Computed values

AlAs (aluminum arsenide) (F-43m, cubic), hydrogen interstitial at the As-core 90-degree Shockley partial, Burgers vector 1/6⟨112⟩, line along ⟨110⟩, glide plane (111), core structure: glide set, with the double-period reconstruction, one defect per 16.1 Å of line / r²SCAN / distance from H to its nearest atom (at the core, charge -1) 1.53 Å / Löwdin charge of H (at the core, charge -1) -0.01 e / distance of its best site from the core's centre (charge -1) 1.8 Å / excess Voronoi volume of its best site in the clean core (charge -1) 2.2 %
fluorinated α-Al2O3(0001), with 15.3 F per nm², ligand transfer F* + Al(CH3)3 → CH3* + AlF(CH3)2, which hands CH3 to a top Al atom (originally bonded to 3 O and 3 F; already with 1 CH3 in place of as many F), 1.37 nm² cell / rev-vdW-DF2//r2SCAN+rVV10 (remark: not checked against measurements; a surface atom is also pulled from its site; other bonds change too) / reaction energy (from the separated reactants to the adsorbed products, before desorption) 0.20 eV
initially bare Ru(0001), then modified (added F: 4.0 per nm²), recoil ejection of F from the surface, kick along the outward normal to the F atom, which has 3 F-Ru bonds to the surface and lies 0.01 Å below the highest atom, 0.76 nm² cell at 0 K, one trajectory after a recoil of 4.32 eV / r2SCAN molecular dynamics (remark: the fragment may still share charge with the slab where its flight was stopped) / magnetic moment within the F's atomic spheres (at 8.33 fs) 0.00 μB / magnetic moment within the F's atomic spheres (at 18.15 fs) 0.00 μB / magnetic moment within the F's atomic spheres (at 28.22 fs) 0.00 μB / magnetic moment within the F's atomic spheres (at 43.21 fs) 0.45 μB / magnetic moment within the F's atomic spheres (at 60.78 fs) 0.51 μB
beta-silicon nitride, pair made of P substituting for Si and Hf substituting for Si, charge 0, spin 1/2, about C1 symmetry, nucleus: Hf with 5 N at 1.99 to 2.71 Å, part of the defect and with the most spin / r2SCAN on HSE06 geometries (remark: hardly checked against measurements for such a metal; this charge is never the stable one; the orbital term is left out, and may be large; the isotropic part lacks core polarization) / isotropic ¹⁷⁷Hf hyperfine coupling a 54.9 MHz / axial ¹⁷⁷Hf hyperfine coupling b (A∥ = a + 2b) 14.7 MHz
diamond cubic silicon, interstitial Co, charge 0, spin 1/2, about D3d symmetry, nucleus: Si with 4 Si at 2.36 Å, 5.9 Å from the atom with the most spin, mean of 12 alike / DD-PBE0 on HSE06 geometries (remark: not HSE06's ground state; the isotropic part lacks core polarization) / isotropic ²⁹Si hyperfine coupling a 4.11 MHz / axial ²⁹Si hyperfine coupling b (A∥ = a + 2b) 0.14 MHz
Co_2 on TiN(111) terminated by a complete O layer in the sites of the next N layer, with one-third of the O atoms carrying H / r2SCAN+rVV10 (remark: an idealized termination; this method missed its lab check; reactions weren't searched for, so a lower one may exist) / energy of a form that breaks surface bonds, relative to the lowest intact form -1.95 eV
Nb (Im-3m), in shear on (110) along [001], other stresses relaxed / r²SCAN (remark: not checked against measurements; the structure may change to another form before the highest stress; in r2SCAN an instability sets in before the peak) / engineering shear strain at the peak stress 38.5 %
the gas-phase abstraction SiCl(CH3)3 + O → SiCl(CH2)(CH3)2 + OH / transition-state theory with Eckart tunneling on ωB97M-V//ωB97X-D3(BJ) / log10 of the rate constant in cm³ molecule⁻¹ s⁻¹ (100 °C, high-pressure limit) -14.3 / log10 of the rate constant in cm³ molecule⁻¹ s⁻¹ (200 °C, high-pressure limit) -13.8 / log10 of the rate constant in cm³ molecule⁻¹ s⁻¹ (300 °C, high-pressure limit) -13.5 / log10 of the rate constant in cm³ molecule⁻¹ s⁻¹ (400 °C, high-pressure limit) -13.2
amorphous gallium-zinc oxide (2:1 Ga:Zn), Ga atom (bonded to 4 O; 2.40 Å from the defect) at an O vacancy (charge +2; the missing O was bonded to 2 Ga and 1 Zn; nearest metals Ga at 1.8 Å, Zn at 2.3 Å, Ga at 2.4 Å, Ga at 3.1 Å and Ga at 3.1 Å) / LAK on r2SCAN geometries (remark: such values missed their lab check; a learned potential made the glass) / quadrupole coupling C_Q of ⁷¹Ga 23.8 MHz
interstitial oxygen near the interface between amorphous HfO2 and monolayer WSe2, 0.2 Å into the monolayer WSe2 from interface 1, bonded to 1 Hf + 1 Se at charge 0, bonded to 3 Hf at charge -2 / HSE06+D3(BJ) (remark: one site in one model; the defect moves or rebonds away from this site; its depth differs with its charge) / net spin moment (charge state -2) 0.00 μB / length of the O atom's shortest bond, to Hf (charge state -2) 2.056 Å / intrinsic atomic orbital (IAO) charge of the O atom (charge state -2) -0.83 e
AlSc (Pm-3m, cubic), freestanding (110) thin film (t = 3.1 nm), 13-layer slab at 300 K, current in the [1-10] direction / PBEsol on rescaled r2SCAN geometries (remark: not checked against measurements) / ballistic conductance per width (Fermi level shifted by -0.2 eV) 14.8 G₀/nm / ballistic conductance per width (Fermi level shifted by -0.1 eV) 14.7 G₀/nm / ballistic conductance per width (Fermi level shifted by +0.1 eV) 14.5 G₀/nm / ballistic conductance per width (Fermi level shifted by +0.2 eV) 15.6 G₀/nm
amorphous In-Ga-Zn oxide (In:Ga:Zn = 1:4:1), Zn atom (bonded to 4 O; 3.67 Å from the defect) at an O vacancy holding one H (charge -1; as H on metal; the missing O was bonded to 1 In, 1 Ga and 1 Zn; nearest metals Zn at 2.2 Å, Ga at 2.2 Å, In at 2.5 Å, Ga at 2.8 Å and Zn at 3.1 Å) / HSE06 on r2SCAN geometries (remark: such values missed their lab check; a learned potential made the glass; it may ionize in a larger cell; metals trap two of the electrons, and in HSE06 such forms are almost never as stable as charge +1) / quadrupole coupling C_Q of ⁶⁷Zn 24.4 MHz
regular Ge-Ge bond plus O near the nitrided-GeO2-on-Ge(001) interface, z = 1.1 Å into Ge, with z = 0 at interface 2 / HISS (remark: one site in one model; the defect moves or rebonds away from this site; not checked against measurements) / passivation reaction energy (negative if exothermic) exchanging atoms with O2 molecules (Fermi level at mid-gap of Ge) -2.29 eV / passivation reaction energy (negative if exothermic) from H2O, releasing H2 (Fermi level at mid-gap of Ge) 0.47 eV
MgO(111) after surface hydroxylation, with 13.1 OH/nm² in bridging positions, O atom (in C5H5MgO3; bonded to 2 O) of the adsorbed product of the step O-Mg(C5H5)* + O3 → O-Mg(C5H5O3)* (earlier: MgCp2 binds at O-H and loses Cp as CpH), adsorption density 1.09 nm⁻² / HSE06 ΔSCF on r2SCAN+rVV10 geometries (remark: its lab check passed, but had no case like this; the product may have lower forms; less sure, as electrons probably drifted into a level that the hole pulls down) / core-level O 1s binding energy (from the vacuum level of the adsorbate-free surface, calibrated to one measured line) 537.27 eV / core-level O 1s binding-energy shift (relative to the substrate's own line) 5.18 eV
amorphous In-Ga-Zn-O (In:Ga:Zn = 1:3:6), O atom (bonded to 1 In, 1 Ga and 2 Zn; 3.43 Å from the defect) at interstitial H (charge +1; as a hydroxyl; nearest metals Zn at 2.4 Å, Zn at 2.4 Å, Zn at 2.5 Å, Ga at 2.6 Å and Zn at 2.6 Å) / r²SCAN (remark: not checked against measurements; a learned potential made the glass; without the cell's charged background, about 0.2 eV higher per unit of positive charge; with the core hole its sign may differ) / initial-state O 1s binding-energy shift (relative to its element's mean in the defect-free film) -0.56 eV / initial-state O 1s binding-energy shift (relative to the same atom without the defect) 0.02 eV
zircon (ZrSiO4), interstitial Pd / G0W0 from r2SCAN + r2SCAN relaxation energies (remark: a lower state may be missing; less sure for a partly filled d or f shell; an unsure finite-size correction; the host's gap may be too narrow; not converged with the cell's size; not checked against measurements) / transition level above valence band (+4/+3) 0.71 eV / transition level above valence band (+3/+2) 1.45 eV
N replacing O near the interface of an amorphous HfO2 layer on amorphous InGaZn4O7, at a depth of 1.7 Å in amorphous HfO2 from interface 2, 3-fold coordinated by Hf / HSE (remark: one site in one model; includes a wider rearrangement of the stack; not converged with the cell's size; this method missed its lab check) / transition level above valence band of amorphous InGaZn4O7 (+5/-1) 2.28 eV / transition level below conduction band of amorphous InGaZn4O7 (+5/-1) 0.20 eV / transition level above valence band of amorphous HfO2 (+5/-1) 2.25 eV / transition level below conduction band of amorphous HfO2 (+5/-1) 3.31 eV
A-lanthanum oxide, Sn substituting for La, charge -2, spin 1/2, about C1 symmetry, nucleus: Sn with 3 O at 2.27 to 2.31 Å, part of the defect and with the most spin / HSE (remark: this charge is never the stable one) / net spin on the atom (in its Voronoi cell) 0.411 electrons / net s spin on the atom (in its PAW sphere) -0.009 electrons / net p spin on the atom (in its PAW sphere) 0.215 electrons / net d spin on the atom (in its PAW sphere) 0.008 electrons / net f spin on the atom (in its PAW sphere) 0.002 electrons
breakdown of CC(O)CCO already adsorbed on iridium (100) into CC(C)O* and CO* / RPBE//rev-vdW-DF2 (remark: not checked against measurements) / reaction energy (each species adsorbed separately) -0.86 eV
SiO2/Si0.75Ge0.25(001) strained to Si, Si dangling bond (backed by two Si and one Ge, a model of the Pb1 centre) near the interface, 1.0 Å into the Si0.75Ge0.25 from interface 1, total charge +1, reaction: Si-F → bare Si + F in a nearby bond / HSE (remark: one path at one site in one model; the bonds that change differ from those named; the products have a lower arrangement; not checked against measurements) / energy of the final state relative to the neutral passivated site alone and a hole at the valence edge of Si0.75Ge0.25 2.27 eV
Al3GaP4 (P-43m, cubic), W substituting for Ga, atomically ordered alloy / r2SCAN with HSE06 band edges (remark: a further charge may be stable; a charge may not be stable) / highest stable charge 2 e
non-crystalline SiO2 with 4.1 surface OH per nm², reaction O-H* + O-Co(iPr-amd)* → (O)2Co* + HiPr-amd (later ligand exchange; following O-H* + Co(iPr-amd)2 → O-Co(iPr-amd)* + HiPr-amd; the grafted Co is bonded to one O of the surface; iPr-amd = N,N'-diisopropylacetamidinato), 1.45 nm² simulation cell / HSE06-D3(BJ)//r2SCAN+rVV10 (remark: not checked against measurements; its electronic state is in doubt; one patch of a glass that a learned potential made; the initial surface has a lower form; the reference surface isn't in its lowest form) / reaction energy (to the separated products, at the best site found) 0.92 eV
amorphous gallium-zinc oxide (1:2 Ga:Zn), O atom (neighbours Zn at 1.93 Å (which has 4 O), Zn at 1.98 Å (4 O), Zn at 2.05 Å (5 O), Zn at 2.15 Å (4 O); 2.5 Å from the defect) at interstitial H (charge -1; as H on metal; nearest metals Zn at 1.6 Å, Zn at 1.7 Å, Zn at 2.0 Å, Zn at 2.7 Å and Zn at 3.4 Å) / r2SCAN ΔSCF (remark: not checked against measurements; a learned potential made the glass; usually not the lowest form at this charge; without the cell's charged background, about 0.2 eV higher per unit of positive charge) / core-level O 1s binding-energy shift (relative to its element's mean in the defect-free film) -1.24 eV
gaseous RuOBr, name: bromooxoruthenium / G0W0@ωB97X-D3(BJ)//ωB97X-D3(BJ) (remark: not checked against measurements; a ground state's spin is unsure) / binding energy of occupied level 19 (counted from the highest, with levels of like energy grouped) 29.4 eV